Ca2AuSi (space group Fm-3m) / HSE (remark: without LO-TO splitting) / highest zone-center phonon: 216 cm⁻¹
In6N5As (space group P31m) / PET-OMat-S (machine-learned potential) / shear modulus (Hill average): 45.08 GPa / Young's modulus (Hill average): 117.7 GPa / elastic constant C11: 166.7 GPa / elastic constant C12: 73.51 GPa / elastic constant C13: 61.55 GPa / elastic constant C33: 183.9 GPa
Cs2KCuF6 (space group Fm-3m), under biaxial strain of -0.8% in the (111) plane / GW (G0W0 from HSE06) / computed band gap: 6.62 eV
Pb4SnTe5 (space group Immm) / LDA / computed smallest direct gap: 0.529 eV; vs measured: Pb0.8Sn0.2Te (alloy, Fm-3m): band gap 0.21 eV (300 K, p-type, electrolyte contact, near-surface region, capacitance-voltage extrapolation)